Within LDA, the (11-20) surface of HgBiAs in P3m1 (4.1 Å film) (remark: doubtful: it includes the strain energy of another functional's geometry) is found to have a surface energy of 0.34 J/m2.
Within PET-MAD-S 1.6 (machine-learned potential), a (110)-oriented surface of Fr2Te3 in Cmc21, #36 (slab thickness = 6.9 Å) is found to have a surface energy of 0.19 J/m2.